Simulation summary

Crystal & Symmetry & Case & Method & Remark & Result \\
\hline
cubic V-Co compound VCo & Pm$\bar{3}$m & +3% uniaxial strain along [111] & HSE03 & - & magnetic moment 1.0 μB/atom \\
rhombohedral CaZnCdWO$_{6}$ & R3 & - & HSE06 & - & formation energy from the elements -2.0 eV per atom \\
cubic V-Ir-Co-Sn compound VIrCoSn & F$\bar{4}$3m & on the lattice of MnIrCoSn & PBEsol+DMFT & - & calculated VBM–CBM gap 0.0 eV \\
monoclinic Al-Ag-Cu compound AlAg$_{2}$Cu$_{5}$ & C2/m & - & PET-OMat-S (machine-learned potential) & - & volume 14 Å³/atom \\
orthorhombic Rh-Co-Pt compound Rh$_{6}$CoPt & Cmmm & - & r2SCAN & - & formation energy from the elements 0.0 eV per atom \\
trigonal SrGe$_{2}$Te$_{3}$ & P$\bar{3}$m1 & - & HSE12 & - & incompressibility 46 GPa \\
Sc5In3 & C2/m & - & MACE-MPA-0 (machine-learned potential) & doubtful; without LO-TO splitting & ω$_{max}$(Γ) 233 1/cm \\
rhombohedral NaGaO$_{2}$ (sodium gallate) & R$\bar{3}$m & on the lattice of AgGaO2 & PBEsol & - & electron effective mass m* 0.26 mₑ \\
monoclinic francium silver copper telluride (FrAg$_{2}$CuTe$_{2}$) & C2/m & - & HSE06 & - & Debye temperature from elastic constants 92.73 K \\
tetragonal Bi$_{5}$GeS$_{4}$ & I4/m & - & SevenNet-l3i5 (machine-learned potential) & - & C$_{44}$ 1.38 GPa; Poisson's ratio from the Hill-averaged bulk and shear moduli 0.422 \\
Hf2Zr2C3O & R-3m & at 15 GPa & HSE06 & - & C$_{33}$ 494.1 GPa; C$_{44}$ 210.0 GPa; Poisson's ratio from the Hill-averaged bulk and shear moduli 0.225; longitudinal wave speed c$_{L}$ in a polycrystal 7.304 km s⁻¹; v$_{t}$ (polycrystal) 4.353 km s⁻¹; Debye temperature from elastic constants 630.1 K \\
Ca2MnSbO6 & C2/m & +2.4% shear strain between [001] and [010] & PBEsol & not the ground state & magnetic moment 0.4 μB/atom \\
cubic Hf-Ag-Zn compound HfAgZn$_{2}$ & Fm$\bar{3}$m & - & HSE06 & - & calculated VBM–CBM gap 0.0 eV \\
triclinic C$_{2}$H$_{4}$FNS & P$\bar{1}$ & at 2 GPa & HSE06+D3 & doubtful: two programs disagree under rev-vdW-DF2 & minimum distance from H to its nearest neighbors 1.012 Å \\
HgInTeI & P3m1 & +1.6% biaxial strain in the (0001) plane, other dimensions held & rVV10 & - & direction-averaged hole mass m$_{h}$ (harmonic mean) 0.259 mₑ; E$_{strained}$ − E$_{unstrained}$ 3.246 meV per atom; mean in-plane stress σ$_{∥}$ (positive = tensile) 0.814 GPa \\
PtSiGe & I-4 & - & MACE-MPA-0 (machine-learned potential) & - & v$_{t}$ (polycrystal) 1.783 km s⁻¹; Debye temperature from elastic constants 231.2 K \\
monoclinic Ir-Ni compound Ir$_{2}$Ni & C2/m & - & PBEsol & - & magnetic moment 0.0 μB/atom \\
trigonal CrNb$_{2}$CN$_{2}$ & P$\bar{3}$m1 & - & MACE-MPA-0 (machine-learned potential) & - & incompressibility 245 GPa \\
tetragonal Rh-Co-Al compound Rh$_{2}$CoAl$_{2}$ & I4/mmm & - & HSE06 & doubtful: the cell isn't fully relaxed & magnetic moment 0.6 μB/atom \\
Ba2Mg4Ni2ZnCd & P4mm & on the lattice of Ba2Mg4Au2ZnCd & r2SCAN & - & average distance from each atom to its closest neighbor 2.868 Å; ⟨d$_{NN}$⟩ (Ni site, 5-fold coordination) 2.754 Å \\
rhombohedral magnesium lanthanum tantalum oxide (MgLa$_{2}$TaO$_{6}$) & R$\bar{3}$ & - & r2SCAN & - & density 7.579 g/cm3; average distance from each atom to its closest neighbor 2.113 Å; lattice parameter a 5.760 Å; cell length c 13.25 Å; ⟨d$_{NN}$⟩ (Ta site, 6-fold coordination) 2.030 Å \\
tetragonal barium rhodium germanide (BaRh$_{2}$Ge$_{2}$) & I4/mmm & - & rev-vdW-DF2 & doubtful: it includes the strain energy of another functional's geometry & formation energy from the elements -0.7 eV per atom \\
orthorhombic V-Au compound VAu$_{2}$ & Immm & - & PET-OMat-S (machine-learned potential) & not the ground state; doubtful: it relaxed to a cell whose proportions differ from the given one's by over 8% & Hill-averaged shear modulus G$_{H}$ 38.50 GPa; Young's modulus (Voigt–Reuss–Hill average) 104.9 GPa; Poisson's ratio from the Hill-averaged bulk and shear moduli 0.362; longitudinal wave speed c$_{L}$ in a polycrystal 3.479 km s⁻¹; v$_{t}$ (polycrystal) 1.619 km s⁻¹; Debye temperature from elastic constants 212.1 K \\
rhombohedral Ta-Mo compound Ta$_{4}$Mo$_{3}$ & R3m & - & PBEsol & - & volume 17 Å³/atom \\